First-principles data

At the r2SCAN+rVV10//rev-vdW-DF2 level, the reaction SiF* → F* + Si* on Si-terminated tetragonal WSi2(112) precovered with 4.8 Cl per nm² (1.24 nm² cell) (remark: not checked against measurements; the surface itself rearranges; the layer rearranges into a higher form than its reference, and a lower one may exist) shows a ΔE of reaction with adsorbates at infinite separation of 0.17 eV.
At the rev-vdW-DF2//r2SCAN+rVV10 level, the reaction Al* + NH3(g) → Al(NH3)* at a top Al atom (originally bonded to 5 F) on amorphous AlF3 (1.39 nm² cell) (remark: not checked against measurements; a state may be metastable; one site of one small amorphous model) shows an energy change on ligand uptake of -1.30 eV.
At the HSE06 on r2SCAN geometries level, an O atom (bonded to 2 Ga and 2 Zn at 1.87 to 2.33 Å) in amorphous In-Ga-Zn-O (In:Ga:Zn = 1:4:1) (defect-free, quenched sample 3) (remark: such values missed their lab check; a learned potential made the glass) shows a ¹⁷O quadrupole coupling constant (C_Q) of 4.93 MHz.
At the r²SCAN level, an H atom (of a hydroxyl; nearest O at 0.989 and 1.77 Å; its O has In at 2.07 Å (which has 5 O), In at 2.15 Å (6 O)) at interstitial H (charge +1; as a hydroxyl; nearest metals Zn at 2.4 Å, In at 2.6 Å, In at 2.7 Å, In at 2.7 Å and Zn at 3.0 Å) in amorphous In-Zn-O with In:Zn = 2:1 (remark: such values missed their lab check, which had only other elements; a learned potential made the glass; includes a lasting rearrangement of the glass) shows a ²H quadrupole coupling C_Q (eQV_zz/h) of 0.218 MHz and an asymmetry parameter η of the electric field gradient tensor of 0.07.
At the RPBE at r2SCAN's lattice level, a F dopant on an O site paired with H in an interstitial position in α-quartz GeO2 (charge 0, C1 symmetry) shows a length of the defect's H-Ge bond of 1.493 Å and a length of the defect's F-Ge bond of 1.763 Å.
According to GGA-PBEsol, the solute Ag on the (111) surface of Co (space group Fm-3m) (unreconstructed, with the B step (close-packed, with a triangular microfacet), on the vicinal (332) surface with terraces 11.3 Å wide, one Ag per 7.3 Å of step, with Ag as an adatom on the terrace, in an fcc hollow) has a local magnetic moment on Ag of 0.0 μB.
At the r2SCAN+rVV10 level, SnS2 (space group P-3m1) (1T polytype, in shear on (0001) along [-1100], other stresses relaxed) (remark: the indices depend on the axes' setting, which may be turned 180° about c from the usual one) shows a strain along the plane normal under 1.4% shear of 0.0 %, a strain along the plane normal under 3.5% shear of 0.3 %, a strain along the plane normal under 7% shear of 1.3 %, a strain along the plane normal under 8.8% shear of 2.0 %, a strain along the plane normal under 10.5% shear of 2.8 % and a strain along the plane normal under 12.2% shear of 3.8 %.
At the transition-state theory on PBEsol with r2SCAN+rVV10's prefactor level, a single adatom of Pt at a step of type A (square microfacet) on Au(111) (remark: the same calculation in r2SCAN+rVV10 missed its lab check on barriers) shows a single-path hop rate of a step-attached adatom along the step foot at 25 °C of 0.031 s⁻¹, a single-path hop rate of a step-attached adatom along the step foot at 100 °C of 20 s⁻¹, a single-path hop rate of a step-attached adatom along the step foot at 250 °C of 32000 s⁻¹ and a single-path hop rate of a step-attached adatom along the step foot at 400 °C of 1.9e+06 s⁻¹.
According to PBE0-D3(BJ)/SMD//B3LYP-D4 with no outer waters, [Ge(C3H2O4)(OH)4]2- + C3H4O4 = [Ge(C3H2O4)2(OH)2]2- + 2 H2O (aqueous) (ligand, in any protonation state: malonate) (remark: not checked against measurements, and ωB97M-V/SMD's mean absolute error on binding constants is 9.3 log units) has a log_10 K (25 °C) of 9.2.
According to PBEsol on rescaled r2SCAN geometries, Ar trapped at a vacancy of Zr in ZrSi2 (space group Cmcm) (remark: not checked against measurements) has a log₁₀(N_vac/N_host) for a trapped Ar fraction of 0.5 at T = 100 °C of -48.8, a log₁₀(N_vac/N_host) for a trapped Ar fraction of 0.5 at T = 400 °C of -26.9 and a log₁₀(N_vac/N_host) for a trapped Ar fraction of 0.5 at T = 800 °C of -16.8.
At the r2SCAN+rVV10 level, polar Pca2₁ orthorhombic Hf0.5Zr0.5O2 ((101) film at +2% biaxial strain, one quasi-random Hf16Zr16O64 cell, uniform polarization reversal with the polar and spacer layers swapping roles) (remark: not checked against measurements) shows a Ps along c (ΔP/2) of 48.1 μC/cm² and an out-of-plane spontaneous polarization of 34.0 μC/cm².
At the r2SCAN+rVV10 level, layered hexagonal (held flat) AlN with Zn on 16.7% of the cation sites and Hf on 16.7% of the cation sites (clamped to the wurtzite phase's (0001) plane at +3% biaxial strain, one quasi-random Al32Zn8Hf8N48 cell) shows an effective number of nearest neighbors of N of 4.0 and a mean bond length around N of 1.947 Å.
At the transition-state theory on r2SCAN+rVV10 with PBEsol's prefactor level, an individual Nb atom on the (100) surface of Pd (remark: this method missed its lab check on barriers; the adatom is metastable, as it's lower once it enters or rearranges the surface; the slab's magnetism may be an artefact; the prefactor is assumed, and may be tenfold off) shows a per-path rate constant for adatom exchange with a surface atom at 25 °C of 2.9e+08 s⁻¹, a per-path rate constant for adatom exchange with a surface atom at 100 °C of 1.9e+09 s⁻¹, a per-path rate constant for adatom exchange with a surface atom at 250 °C of 1.7e+10 s⁻¹ and a per-path rate constant for adatom exchange with a surface atom at 400 °C of 5.8e+10 s⁻¹.
At the r2SCAN+rVV10 level, the band of the rock of CH3 bonded to N (mixed with the antisymmetric N-C stretch of CH3 bonded to N; the 4th highest in wavenumber of 4 such; 4 modes per cell) at the reacting site after the step O-H* + SiMe2(NMe2)2 → O-SiMe(NMe2)2* + CH4 on hydroxylated (101) face of α-cristobalite SiO2 with 4.9 OH nm⁻² present as single silanols (1.6 nm² cell) (remark: not checked against measurements; the product may have lower forms) shows an IIR per cell (E ⊥ surface) of 72 km/mol.
At the G0W0@ωB97X-D3(BJ)//ωB97X-D3(BJ) level, gaseous AlMe2(NEtMe) (name: (ethylmethylamido)dimethylaluminium) (remark: not checked against measurements) shows an electron binding energy of occupied level 2, numbered downward from the highest with degenerate levels taken together of 10.1 eV, an electron binding energy of occupied level 3, numbered downward from the highest with degenerate levels taken together of 10.9 eV, an electron binding energy of occupied level 4, numbered downward from the highest with degenerate levels taken together of 12.2 eV, an electron binding energy of occupied level 5, numbered downward from the highest with degenerate levels taken together of 12.7 eV, an electron binding energy of occupied level 6, numbered downward from the highest with degenerate levels taken together of 13.0 eV and an electron binding energy of occupied level 7, numbered downward from the highest with degenerate levels taken together of 13.5 eV.
At the transition-state theory on rev-vdW-DF2//r2SCAN+rVV10 level, the reaction Ru(EtCp)2 → Ru(EtCp)* + EtCp* (dissociative adsorption) on bare Ru(0001) (1.01 nm² cell) (remark: r2SCAN+rVV10 missed its lab check on barriers; a higher saddle may lie on the way; crowded by its periodic images; the saddle covers only a later part of the step) shows a log10 of the rate constant in s⁻¹ from an intermediate at 100 °C of 7.8, a log10 of the rate constant in s⁻¹ from an intermediate at 200 °C of 8.9, a log10 of the rate constant in s⁻¹ from an intermediate at 300 °C of 9.7 and a log10 of the rate constant in s⁻¹ from an intermediate at 400 °C of 10.2.
At the r²SCAN level, the 12 O atoms (those within 4 Å of the defect) at an O vacancy (charge +2; the missing O was bonded to 2 In and 2 Zn; nearest metals Zn at 2.2 Å, Zn at 2.2 Å, Ga at 2.7 Å, In at 2.8 Å and In at 2.9 Å) in amorphous In-Ga-Zn oxide (In:Ga:Zn = 1:1:4) (remark: not checked against measurements; a learned potential made the glass; without the cell's charged background, about 0.2 eV higher per unit of positive charge) shows a mean O 1s ΔBE (initial state, same atoms, defective minus defect-free) of 0.23 eV.
At the GGA-PBEsol level, fluorine atoms randomly occupying ruthenium lattice sites in Ru2Al3 (space group I4/mmm) (6.0 per 100 lattice sites, or 15% of the Ru sites) (remark: many defects may have changed form on relaxing; not fully relaxed) shows an electronic density of states at the Fermi energy, N(EF) of 0.28 states/(eV atom).
At the r²SCAN level, a Ga atom (bonded to 4 O; 3.17 Å from the defect) at interstitial H (charge -1; as a hydroxyl; nearest metals Zn at 2.4 Å, Zn at 2.5 Å, Ga at 2.6 Å, Zn at 2.7 Å and Ga at 3.2 Å) in amorphous Ga-Zn oxide (Ga:Zn = 1:2) (remark: not checked against measurements; a learned potential made the glass; the structure isn't a minimum in HSE06; metals trap two of the electrons, and in HSE06 such forms are almost never as stable as charge +1; includes a lasting rearrangement of the glass; without the cell's charged background, about 0.2 eV higher per unit of positive charge; with the core hole its sign may differ) shows a ΔEB(Ga 1s, initial state) with respect to the pristine-film Ga average of -0.54 eV and an initial-state Ga 1s core-level shift (CLS) from the same atom's binding energy in the pristine structure of 0.23 eV.
According to r²SCAN, a Zn atom (bonded to 3 O and 1 H; to 4 O without the defect; 1.72 Å from the defect) at an O vacancy holding two H (charge +2; as one H on metal and a hydroxyl; the missing O was bonded to 1 Ga and 3 Zn; nearest metals Ga at 1.6 Å, Zn at 2.1 Å, Zn at 2.1 Å, Zn at 2.6 Å and In at 3.4 Å) in amorphous In-Ga-Zn-O (In:Ga:Zn = 1:3:6) (remark: such values missed their lab check; a learned potential made the glass) has a C_Q (e²qQ/h) of ⁶⁷Zn of -23.9 MHz and an asymmetry parameter η of the electric field gradient tensor of 0.77.
At the r2SCAN on HSE06 geometries level, a N dopant on an O site paired with a Ti dopant on a Mg site in rock salt MgO (charge +2, spin 1/2, about C2v symmetry, nucleus: O with 6 Mg at 2.05 to 2.11 Å, 3.05 Å from the atom with the most spin, mean of 4 alike) (remark: in a test radical the isotropic part was over 25% off the all-electron value) shows an isotropic hyperfine interaction with the oxygen-17 nucleus of -0.50 MHz and a uniaxial hyperfine constant b of the oxygen-17 nucleus (A∥ = a + 2b) of -1.69 MHz.
According to r²SCAN, a hydroxyl's O at interstitial H (charge -1; with two electrons trapped on metals) in amorphous In-Ga-Zn-O (In:Ga:Zn = 4:1:1) (remark: such values missed their lab check; a learned potential made the glass; some sites may ionize in a larger cell; some sites aren't minima in HSE06; most sites include a lasting rearrangement of the glass; most sites are probably less stable than at charge +1) has a ⟨abs(C_Q)⟩ of ¹⁷O over 7 sites bonded to 3 In of 5.47 MHz.
According to r2SCAN-D4//ωB97X-D3(BJ), the post-reaction complex of the ligand exchange Hf(CH3O)4 + GeH4 → HfH(CH3O)3 + GeH3OCH3 in the gas phase (singlet) (remark: not checked against measurements) has a H_rel (298 K, separated reactants as zero) of 82.6 kJ/mol.
At the r²SCAN level, an Os dopant on a N site in TiN (space group Fm-3m) shows a net Bader charge of osmium of -1.42 e, a local magnetic moment on Os of 0 μB, a defect relaxation volume of 16.1 Å³ and a shortest osmium-titanium distance of 2.31 Å.